| Crystal | System | Functional | Remark | Shortest Mn-Al distance from the solute [Å] | Shortest Mn-Cu distance from the solute [Å] | Hirshfeld magnetic moment of the Mn solute [μB] | Voronoi volume of the Mn solute [Å³] |
|---|---|---|---|---|---|---|---|
| Mn substituted on the Cu sublattice at the Al-terminated θ-CuAl2(001) ‖ Ta-terminated WC-type TaN(0001) coincidence interface | most stable site, one solute atom per 1.08 nm², matched at 3:15 surface cells, rotated by 15°, TaN strained by 0.1% and -3.7% | DFT-r2SCAN | an idealized interface, with no sites tried inside the TaN | 2.51 | 2.53 | 2.93 | 13.6 |